HSE06 run on rhombohedral Cu₂AuBa (space group R3̄m) finished: cell volume per atom = 23.8 Å³ per atom
HSE06 run on trigonal AlInPAs (space group P3m1) finished: cell volume per atom = 24.2 Å³ per atom